DFT results

Formula  Symmetry  Method  D(E) averaged from about 0.4 eV below to about 0.4 eV above E_F [states/eV per atom]
cubic PdRh₇  No. 225  PBEsol  1.501
tetragonal PdPt₉Ti₂  No. 123  PBEsol  0.765